DFT results

Rh4As4Te3Se (space group R3) by MACE-MPA-0 (machine-learned potential) => arithmetic mean of the Voigt and Reuss shear moduli 65.02 GPa, Young's modulus (Voigt–Reuss–Hill average) 164.8 GPa, C11 196.4 GPa, C12 69.09 GPa, C13 82.53 GPa, C33 204.0 GPa
ordered Mg$_{1.75}$Cd$_{0.25}$Si (space group P-43m), +2.25% shear, axes [110] and [001] by r2SCAN => elastic strain energy 1.485 meV per atom, τ 1.031 GPa